Computed values

| crystal | space group | case | functional | remark | result |
|---|---|---|---|---|---|
| α-quartz O2Si | P3221 | C on the Si site neighboring C on the Si site, charge +1, spin 1/2, about C1 symmetry, nucleus: Si with 4 O at 1.61 Å, 3.53 Å from the atom with the most spin | DD-PBE0 on HSE06 geometries | the isotropic part lacks core polarization | isotropic HFCC of ²⁹Si 1.18 MHz; silicon-29 dipolar hyperfine coupling constant (A∥ − A_iso)/2 -0.40 MHz |
| P42/nmc-phase Hf0.5Zr0.5O2 whose cation sites are 6.25% Y and whose O sites are 1.56% vacant, the vacancies compensating the dopant | - | clamped to the polar phase's (111) plane at -3% biaxial strain, in its own lowest orientation, one quasi-random Hf15Zr15Y2O63 cell | HSE06 on r2SCAN+rVV10 geometries | not checked against measurements; the tetragonal cell is distorted, and is tetragonal only on average | computed Eg (counting any defect levels) 5.47 eV |
| free pair of neutral carbon and chromium atoms | - | lowest electronic state found, relative to the separate atoms | scalar-relativistic CCSD(T) | not checked against measurements | interatomic potential at 0.1 Å 10412.2 eV; interatomic potential at 0.125 Å 7286.8 eV; interatomic potential at 0.15 Å 5343.8 eV; interatomic potential at 0.2 Å 3101.2 eV; interatomic potential at 0.25 Å 1922.6 eV; interatomic potential at 0.3 Å 1261.2 eV |
| H-covered Si(110) | - | reaction H* + H* → H2(g) (recombinative desorption) at two bonded surface atoms (Si-H and Si-H), 1.25 nm² cell | HSE06-D3(BJ)//r2SCAN+rVV10 with a ωB97M-V cluster correction | not checked against measurements | ΔE_rxn (separated products) 2.32 eV; E_rxn, adsorbed final state, no desorption 2.23 eV; energy cost of desorbing the gaseous product from the surface 0.08 eV |